Simulation summary

DFT-r2SCAN predicts that Ag2Zn2O5 (space group P-3m1, trigonal) has a magnetization M of 0.00 Bohr magnetons per atom. r²SCAN+U+rVV10 predicts that FePdSbO5 (space group P2/m, monoclinic) has a magnetization M of 0.00 Bohr magnetons per atom. DFT-r2SCAN gives SrSc2O2 (space group P4/mmm, tetragonal) (remark: the magnetic order is undecided) a magnetization M of 0.00 Bohr magnetons per atom. DFT-r2SCAN predicts that V7CrGa4N4 (space group P6_3mc, hexagonal) has a magnetization M of 0.00 Bohr magnetons per atom. DFT-r2SCAN predicts that LuYCo2C2 (space group P-4m2, tetragonal) has a magnetization M of 0.00 Bohr magnetons per atom. DFT-r2SCAN predicts that Fe2Co3Sb (space group P-3m1, trigonal) has a magnetization M of 1.90 Bohr magnetons per atom. r²SCAN+rVV10 predicts that K2Ge2Te3 (space group P213) has a magnetization M of 0.00 Bohr magnetons per atom. DFT-r2SCAN gives Ti3Mn (space group Fm-3m) a magnetization M of 0.32 Bohr magnetons per atom. DFT-r2SCAN gives Co2Ge3S8 (space group P-4, tetragonal) a magnetization M of 0.00 Bohr magnetons per atom. r²SCAN+rVV10 gives BiCuInSe4 (space group P63/mmc) a magnetization M of 0.00 Bohr magnetons per atom. DFT-r2SCAN gives Ir4B (space group Cmcm, orthorhombic) a magnetization M of 0.00 Bohr magnetons per atom. r²SCAN+U gives SrCuMn2O5 (space group Pbcn, orthorhombic) a magnetization M of 0.78 Bohr magnetons per atom. DFT-r2SCAN gives ZnTi5N6 (space group C2/m, monoclinic) a magnetization M of 0.00 Bohr magnetons per atom. DFT-r2SCAN gives SrNiN (space group Cmcm, orthorhombic) a magnetization M of 0.00 Bohr magnetons per atom. DFT-r2SCAN predicts that Lu2MoO5 (space group P4/m) has a magnetization M of 0.00 Bohr magnetons per atom. r²SCAN+rVV10 predicts that MoMn3AlAs4 (space group P3m1) (remark: the magnetic order is undecided) has a magnetization M of 1.25 Bohr magnetons per atom. r²SCAN+rVV10 predicts that Ta4SnAs5 (space group C2/m, monoclinic) has a magnetization M of 0.00 Bohr magnetons per atom. r²SCAN+rVV10 gives Ag3Ga2P3 (space group P1, triclinic) a magnetization M of 0.00 Bohr magnetons per atom. DFT-r2SCAN predicts that SrGeO2 (space group Cc, monoclinic) has a magnetization M of 0.00 Bohr magnetons per atom. DFT-r2SCAN predicts that FeAl2 (space group P4/mmm, tetragonal) has a magnetization M of 0.00 Bohr magnetons per atom. DFT-r2SCAN predicts that LaAg5In2 (space group Pnma, orthorhombic) has a magnetization M of 0.00 Bohr magnetons per atom. r²SCAN+U predicts that BiMn2O6 (space group P-31m, trigonal) has a magnetization M of 0.00 Bohr magnetons per atom. DFT-r2SCAN gives Lu2Ta5V3Fe20 (space group I-4m2) a magnetization M of 1.15 Bohr magnetons per atom. DFT-r2SCAN gives ThSi (space group Cmcm, orthorhombic) a magnetization M of 0.00 Bohr magnetons per atom. r²SCAN+rVV10 predicts that GaSn3As5 (space group Cm, monoclinic) has a magnetization M of 0.00 Bohr magnetons per atom. DFT-r2SCAN predicts that CsBiMoSe5 (space group P3, trigonal) has a magnetization M of 0.00 Bohr magnetons per atom. DFT-r2SCAN predicts that NaCl-type VH has a magnetization M of 0.07 Bohr magnetons per atom. DFT-r2SCAN gives Na4TlNiO3 (space group P4/mmm) a magnetization M of 0.00 Bohr magnetons per atom. DFT-r2SCAN gives SrAu5Al2As (space group P1) a magnetization M of 0.00 Bohr magnetons per atom. DFT-r2SCAN gives MnCo3Ga8 (space group P4/mmm, tetragonal) (remark: the magnetic order is undecided) a magnetization M of 0.00 Bohr magnetons per atom. DFT-r2SCAN predicts that SrCu2F6 (space group C2/c, monoclinic) (remark: the magnetic order is undecided) has a magnetization M of 0.03 Bohr magnetons per atom. DFT-r2SCAN gives Fe4Al4Ge (space group P4/m, tetragonal) a magnetization M of 0.00 Bohr magnetons per atom.